Simulation summary

1. As1 N3 Si2 in P2₁, #4: r2SCAN mean nearest-neighbour (NN) separation for nitrogen 1.550 Å, mean nearest-neighbour (NN) separation for arsenic 1.933 Å
2. N1 P3 Sr4 in Cm, #8: r2SCAN mean nearest-neighbour (NN) separation for nitrogen 1.604 Å, mean nearest-neighbour (NN) separation for phosphorus 2.504 Å
3. Al2 As2 In3 N1 P2 in Cm, #8: r2SCAN mean nearest-neighbour (NN) separation for nitrogen 1.889 Å, mean nearest-neighbour (NN) separation for arsenic 2.464 Å